{"formula": "orthorhombic Ag4AuRh", "sg": "#47", "xc": "GGA-PBEsol", "longitudinal wave speed cL in a polycrystal [km s⁻¹]": 4.039, "aggregate shear-wave velocity VS [km s⁻¹]": 1.860, "Debye temperature derived from elastic moduli [K]": 246.8}
{"formula": "K6OTe2", "sg": "Fm-3m", "xc": "MACE-MPA-0 (machine-learned potential)", "longitudinal wave speed cL in a polycrystal [km s⁻¹]": 3.018, "aggregate shear-wave velocity VS [km s⁻¹]": 1.809, "Debye temperature derived from elastic moduli [K]": 180.0}
{"formula": "cubic Sn2Zn", "sg": "#225", "xc": "PET-OMat-S (machine-learned potential)", "longitudinal wave speed cL in a polycrystal [km s⁻¹]": 3.135, "aggregate shear-wave velocity VS [km s⁻¹]": 1.268, "Debye temperature derived from elastic moduli [K]": 144.7}
{"formula": "orthorhombic Ga3Fe2Mn", "sg": "#65", "xc": "GGA-PBEsol", "longitudinal wave speed cL in a polycrystal [km s⁻¹]": 5.212, "aggregate shear-wave velocity VS [km s⁻¹]": 2.939, "Debye temperature derived from elastic moduli [K]": 399.5}
{"formula": "WSe3", "sg": "Im-3", "xc": "PET-OMAD-S (machine-learned potential)", "longitudinal wave speed cL in a polycrystal [km s⁻¹]": 4.103, "aggregate shear-wave velocity VS [km s⁻¹]": 2.334, "Debye temperature derived from elastic moduli [K]": 276.0}
{"formula": "cubic ordered Zr3Sn0.5Si0.5", "sg": "#200", "xc": "GGA-PBEsol", "longitudinal wave speed cL in a polycrystal [km s⁻¹]": 4.947, "aggregate shear-wave velocity VS [km s⁻¹]": 2.489, "Debye temperature derived from elastic moduli [K]": 303.7}
{"formula": "tetragonal CuNi2Fe", "sg": "#123", "xc": "GGA-PBEsol", "longitudinal wave speed cL in a polycrystal [km s⁻¹]": 5.872, "aggregate shear-wave velocity VS [km s⁻¹]": 3.085, "Debye temperature derived from elastic moduli [K]": 465.2}
{"formula": "cubic Ca3PBr3", "sg": "#221", "xc": "PET-OMAD-S (machine-learned potential)", "longitudinal wave speed cL in a polycrystal [km s⁻¹]": 4.790, "aggregate shear-wave velocity VS [km s⁻¹]": 2.835, "Debye temperature derived from elastic moduli [K]": 308.4}
{"formula": "rhombohedral GaV2C", "sg": "#166", "xc": "GGA-PBEsol", "longitudinal wave speed cL in a polycrystal [km s⁻¹]": 6.909, "aggregate shear-wave velocity VS [km s⁻¹]": 3.870, "Debye temperature derived from elastic moduli [K]": 564.8}
{"formula": "cubic AgYMg2", "sg": "#216", "xc": "SevenNet-l3i5 (machine-learned potential)", "longitudinal wave speed cL in a polycrystal [km s⁻¹]": 3.950, "aggregate shear-wave velocity VS [km s⁻¹]": 2.037, "Debye temperature derived from elastic moduli [K]": 239.9}
{"formula": "monoclinic Ga2Cu2TeS3", "sg": "#5", "xc": "HSE12s", "longitudinal wave speed cL in a polycrystal [km s⁻¹]": 4.810, "aggregate shear-wave velocity VS [km s⁻¹]": 2.624, "Debye temperature derived from elastic moduli [K]": 315.8}
{"formula": "cubic Cr4MnNiSe8", "sg": "#216", "xc": "MACE-MPA-0 (machine-learned potential)", "longitudinal wave speed cL in a polycrystal [km s⁻¹]": 4.414, "aggregate shear-wave velocity VS [km s⁻¹]": 2.186, "Debye temperature derived from elastic moduli [K]": 267.0}
{"formula": "cubic TaAlCa2O6", "sg": "#225", "xc": "SevenNet-0+D3(BJ) (machine-learned potential)", "longitudinal wave speed cL in a polycrystal [km s⁻¹]": 7.532, "aggregate shear-wave velocity VS [km s⁻¹]": 4.233, "Debye temperature derived from elastic moduli [K]": 623.6}
{"formula": "Sc3Ru2Pt", "sg": "Cmmm", "xc": "GGA-PBEsol", "longitudinal wave speed cL in a polycrystal [km s⁻¹]": 5.290, "aggregate shear-wave velocity VS [km s⁻¹]": 2.791, "Debye temperature derived from elastic moduli [K]": 367.0}
{"formula": "cubic InTi3B", "sg": "#221", "xc": "PET-OMat-S (machine-learned potential)", "longitudinal wave speed cL in a polycrystal [km s⁻¹]": 6.675, "aggregate shear-wave velocity VS [km s⁻¹]": 4.051, "Debye temperature derived from elastic moduli [K]": 526.0}
{"formula": "Cs3RbSr2Ca2As4", "sg": "Fmm2", "xc": "GGA-PBEsol", "longitudinal wave speed cL in a polycrystal [km s⁻¹]": 2.935, "aggregate shear-wave velocity VS [km s⁻¹]": 1.569, "Debye temperature derived from elastic moduli [K]": 156.0}